We ran PBEsol on interstitial P in zinc-blende AlAs (F-43m) (in the lowest form on its migration path) (remark: not checked against measurements) and found that its lowest principal value of the elastic dipole (positive if it expands the crystal) (charge -1, Fermi level at the valence band top) is 1.4 eV, its middle principal value of the elastic dipole (positive if it expands the crystal) (charge -1, Fermi level at the valence band top) is 9.4 eV and its highest principal value of the elastic dipole (positive if it expands the crystal) (charge -1, Fermi level at the valence band top) is 12.6 eV. When the boron-vacancy pair (B$_{\mathrm{C}}$–V$_{\mathrm{C}}$) in 4H-SiC (P6$_{3}$mc) (most stable geometry for each charge state) is calculated with HSE06 (remark: not checked against measurements), the lowest principal value of the elastic dipole (positive if it expands the crystal) (charge 0) is -3.2 eV, the middle principal value of the elastic dipole (positive if it expands the crystal) (charge 0) is 2.5 eV and the highest principal value of the elastic dipole (positive if it expands the crystal) (charge 0) is 14.8 eV.